{"formula": "RbPrTe4", "sg": "P4/nbm", "xc": "DFT (r2SCAN)", "remark": "4f levels left out", "r2SCAN starting-point direct band gap [eV]": 1.27}